Relaxed structures from a DFT study of Ir on Si's site in SiC (F-43m); 3C polytype

They can include metastable forms, forms that only their symmetry keeps from distorting, and reference structures, such as a clean host or a free molecule. Many lattices were held, and may come from another functional. Learned potentials proposed many of the starting structures, and made any amorphous part.

A supercell with the defect (108 C, 1 Ir and 107 Si atoms, net moment 1 μB), relaxed in HSE06:
216
Lattice="0 13.0701 0 -13.0701 0 0 0 0 13.0701" pbc="T T T"
Si -8.714 0 -0.001
Si -4.355 0 0.001
Si -6.535 2.178 0
Si -2.19 2.189 0.005
Si -4.36 4.36 0
Si 0 4.356 -0.001
Si -10.892 6.535 0
Si -6.535 6.534 0
Si -2.178 6.535 0
Si -8.71 8.71 0
Si -4.361 8.709 0.001
Si 0 8.715 0.001
Si -10.881 10.88 0.006
Si -6.535 10.892 0
Si -2.193 10.877 -0.001
Ir -0.007 13.063 0.001
C -7.626 1.089 1.088
C -3.266 1.088 1.094
C -9.798 3.272 1.091
C -5.446 3.268 1.089
C -1.09 3.266 1.092
C -11.981 5.444 1.088
C -7.624 5.446 1.09
C -3.268 5.446 1.089
C -9.802 7.624 1.089
C -5.448 7.622 1.091
C -1.09 7.625 1.089
C -11.982 9.804 1.094
C -7.624 9.802 1.089
C -3.276 9.794 1.097
C -9.804 11.98 1.092
C -5.445 11.98 1.089
C -11.94 1.13 1.175
C -1.14 11.93 1.191
Si -6.536 0 2.178
Si -2.199 0.011 2.218
Si -8.711 2.178 2.179
Si -4.359 2.18 2.18
Si -0.016 2.192 2.212
Si -10.892 4.359 2.179
Si -6.535 4.357 2.179
Si -2.181 4.358 2.18
Si -8.713 6.535 2.179
Si -4.358 6.534 2.179
Si 0 6.534 2.177
Si -10.89 8.711 2.18
Si -6.536 8.712 2.179
Si -2.18 8.707 2.184
Si -13.059 10.872 2.218
Si -8.712 10.889 2.18
Si -4.363 10.89 2.184
Si -10.878 13.054 2.212
C -9.789 1.091 3.279
C -5.448 1.09 3.267
C -1.096 1.093 3.29
C -11.979 3.281 3.279
C -7.624 3.269 3.267
C -3.269 3.268 3.27
C -9.801 5.446 3.267
C -5.447 5.445 3.268
C -1.091 5.447 3.267
C -11.98 7.622 3.267
C -7.625 7.623 3.268
C -3.271 7.621 3.269
C -9.802 9.801 3.27
C -5.449 9.799 3.269
C -1.094 9.783 3.285
C -11.977 11.974 3.29
C -7.623 11.979 3.267
C -3.287 11.976 3.286
Si -4.368 0.002 4.366
Si -0.001 -0.001 4.366
Si -10.89 2.18 4.36
Si -6.535 2.181 4.356
Si -2.185 2.183 4.369
Si -8.712 4.358 4.356
Si -4.359 4.359 4.358
Si -0.002 4.365 4.363
Si -10.889 6.534 4.356
Si -6.535 6.534 4.357
Si -2.181 6.533 4.357
Si -13.068 8.702 4.366
Si -8.711 8.711 4.358
Si -4.359 8.711 4.358
Si -10.887 10.885 4.369
Si -6.537 10.889 4.357
Si -2.183 10.887 4.364
Si -8.705 13.068 4.363
C -11.979 1.091 5.447
C -7.621 1.091 5.447
C -9.8 3.27 5.446
C -5.447 3.269 5.445
C -1.091 3.272 5.449
C -11.979 5.449 5.447
C -7.624 5.446 5.446
C -3.27 5.446 5.446
C -9.801 7.623 5.445
C -5.447 7.623 5.446
C -1.091 7.619 5.45
C -7.624 9.8 5.446
C -3.271 9.799 5.449
C -9.798 11.979 5.449
C -5.451 11.979 5.45
C -1.092 11.978 5.449
C -3.273 1.091 5.45
C -11.979 9.797 5.45
Si -10.889 0 6.535
Si -6.535 0 6.535
Si -2.181 0 6.535
Si -8.71 2.181 6.533
Si -4.36 2.181 6.536
Si 0 2.181 6.535
Si -10.889 4.36 6.533
Si -6.535 4.358 6.535
Si -2.181 4.36 6.536
Si -8.712 6.535 6.535
Si -4.359 6.535 6.535
Si 0 6.535 6.535
Si -10.889 8.71 6.536
Si -6.535 8.711 6.535
Si -2.181 8.709 6.535
Si -8.71 10.889 6.536
Si -4.361 10.889 6.535
Si 0 10.889 6.535
C -9.797 1.091 7.619
C -5.45 1.091 7.622
C -1.091 1.091 7.622
C -11.979 3.273 7.619
C -7.623 3.269 7.624
C -3.27 3.271 7.623
C -9.801 5.447 7.624
C -5.446 5.446 7.624
C -1.091 5.451 7.621
C -11.979 7.62 7.622
C -7.624 7.624 7.624
C -3.27 7.623 7.625
C -9.799 9.8 7.623
C -5.447 9.8 7.625
C -1.091 9.797 7.621
C -11.979 11.979 7.622
C -7.619 11.979 7.621
C -3.273 11.979 7.621
Si -8.703 0.003 8.705
Si 0.001 0.001 8.704
Si -10.885 2.185 8.7
Si -6.535 2.181 8.713
Si -2.18 2.183 8.708
Si -13.067 4.368 8.704
Si -8.711 4.359 8.712
Si -4.358 4.359 8.713
Si -10.889 6.535 8.713
Si -6.535 6.535 8.713
Si -2.18 6.536 8.714
Si -8.711 8.712 8.713
Si -4.359 8.711 8.713
Si -0.001 8.705 8.707
Si -10.887 10.89 8.709
Si -6.534 10.89 8.714
Si -2.184 10.886 8.703
Si -4.365 13.069 8.706
C -11.974 1.096 9.778
C -7.622 1.091 9.802
C -3.282 1.093 9.789
C -9.801 3.269 9.8
C -5.447 3.27 9.802
C -1.09 3.285 9.787
C -11.979 5.448 9.802
C -7.624 5.446 9.802
C -3.269 5.448 9.802
C -9.8 7.623 9.802
C -5.446 7.624 9.803
C -1.09 7.624 9.804
C -11.977 9.788 9.789
C -7.623 9.801 9.802
C -3.268 9.802 9.801
C -9.785 11.98 9.787
C -5.446 11.98 9.804
C -1.094 11.976 9.782
Si -10.875 0.017 10.855
Si -6.535 0 10.893
Si -13.054 2.196 10.855
Si -8.71 2.182 10.889
Si -4.36 2.179 10.889
Si -10.889 4.36 10.889
Si -6.535 4.358 10.891
Si -2.177 4.361 10.888
Si -8.712 6.535 10.891
Si -4.357 6.536 10.891
Si 0 6.535 10.893
Si -10.891 8.71 10.889
Si -6.535 8.713 10.891
Si -2.181 8.713 10.891
Si -8.709 10.893 10.888
Si -4.358 10.889 10.891
Si -0.012 10.876 10.857
Si -2.195 13.058 10.857
C -1.131 1.137 11.887
C -11.933 11.939 11.888
C -9.802 1.089 11.975
C -5.444 1.089 11.981
C -11.981 3.268 11.975
C -7.623 3.268 11.98
C -3.273 3.274 11.976
C -9.802 5.447 11.98
C -5.447 5.447 11.98
C -1.089 5.445 11.981
C -11.981 7.626 11.981
C -7.623 7.623 11.98
C -3.268 7.624 11.981
C -9.796 9.797 11.976
C -5.446 9.802 11.981
C -1.089 9.806 11.979
C -7.625 11.981 11.981
C -3.265 11.981 11.979
Si -10.882 2.188 13.06
Si -8.71 4.36 13.068
